Calculated properties

niobium cobalt nickel silicide NbCoNiSi<sub>2</sub> [#119] | DFT (LDA) | DOS within ~0.2 eV of E<sub>F</sub> 0.791 states/eV per atom | largest on-site spin moment 0.000 Bohr magnetons
Mg2Sc2Cu3 [R-3m] | DFT (LDA) | DOS within ~0.2 eV of E<sub>F</sub> 0.563 states/eV per atom
hafnium nickel silicide HfNiSi<sub>2</sub> [#31] | TM | DOS within ~0.2 eV of E<sub>F</sub> 0.281 states/eV per atom
platinum lithium silver antimonide PtLiAgSb [#216], at the lattice parameters of PtPdAgSb | AM05 | DOS within ~0.2 eV of E<sub>F</sub> 0.282 states/eV per atom | average Fermi velocity 8.588 10⁵ m/s
Fe-Ir compound FeIr<sub>7</sub> [#225], under 20 GPa | DFT (LDA) (remark: not the ground state; doubtful) | DOS within ~0.2 eV of E<sub>F</sub> 1.054 states/eV per atom
hcp Mn | BEEF-vdW | DOS within ~0.2 eV of E<sub>F</sub> 1.480 states/eV per atom | average Fermi velocity 3.031 10⁵ m/s
niobium copper germanide Nb<sub>2</sub>CuGe [#123] | HSEsol | DOS within ~0.2 eV of E<sub>F</sub> 0.320 states/eV per atom | average Fermi velocity 6.362 10⁵ m/s | G<sub>VRH</sub> 66.12 GPa | Young's modulus (Voigt–Reuss–Hill average) 177.6 GPa | second-order elastic constant C<sub>11</sub> 218.3 GPa | second-order elastic constant C<sub>12</sub> 187.0 GPa
ordered Mo<sub>1.5</sub>W<sub>1.5</sub>Pt [#155] | WC (remark: doubtful) | DOS within ~0.2 eV of E<sub>F</sub> 0.986 states/eV per atom